First-principles data

According to transition-state theory on optB88-vdW//r2SCAN+rVV10, bis(2,4-dimethylpentadienyl)ruthenium adsorbed on a full inhibitor layer of acetic acid (bound by AcOH → C2H3O2* + ½ H2; 7.6 per nm²), less one molecule per cell, on clean (0001) surface of ruthenium (1.57 nm² cell, gas at 10 Pa) (remark: not checked against measurements; with estimated vibrations) has a log10 θeq of the intact molecule at 250 °C, neglecting reactions of -8.7. At the transition-state theory on optB88-vdW//r2SCAN+rVV10 level, (1,3-cyclohexadiene)(p-cymene)ruthenium adsorbed on a full inhibitor layer of (dimethylamino)trimethylsilane (bound by SiMe3(NMe2) + H* → SiC3H9* + C2H7N; 2.8 per nm²), less one molecule per cell, on a-SiO2 (4.1 OH/nm²) (1.45 nm² cell, gas at 10 Pa) (remark: not checked against measurements; one patch of a glass that a learned potential made; the slab has a lower form; with estimated vibrations) shows a log10 θeq of the intact molecule at 250 °C, neglecting reactions of -4.3.